At the r2SCAN+U+rVV10 level, monoclinic NaCa₂CrCl₈ in #10 shows a CBM effective mass of 21.00 m₀.
At the r2SCAN+rVV10 level, orthorhombic MoO₂Cl₂·H₂O in #31 shows a CBM effective mass of 3.50 m₀.
At the r2SCAN+U level, triclinic KMoF₄ in #2 shows a CBM effective mass of 1.70 m₀.
At the r2SCAN+rVV10 level, orthorhombic LaIBr₂ in #63 shows a CBM effective mass of 1.30 m₀.